First-principles data

r2SCAN meta-GGA gives diffusion of the Ru self-interstitial in bulk RuAl (remark: this method missed its lab check) a migration barrier of 0.07 eV.

PBEsol on r2SCAN geometries predicts that W hopping between interstitial positions in pentatitanium trisilicide (Ti5Si3) [P63/mcm, No. 193] (remark: not checked against measurements) has a migration barrier (along [001]) of 0.83 eV, a migration barrier (in all three dimensions) of 3.06 eV, a solution energy at the highest saddle (against bulk W) of 3.69 eV, an energy of the true interstitial above the lowest form, where it takes a host atom's site of 0.31 eV and a migration barrier as a true interstitial, never resting on a host atom's site of 0.52 eV.